Simulation summary

- O-deficient site (V_O) with added S close to the a-HfO2/a-InGaZnO4 interface, 5.7 angstroms inside the HfO2 (amorphous) from interface 1: hybrid DFT (HSE06) (remark: one site in one model; the passivant doesn't stay bonded at the defect; its depth differs with its charge; this method missed its lab check) A_iso(33S) of the atom with the highest spin population, q = +5 38.3 MHz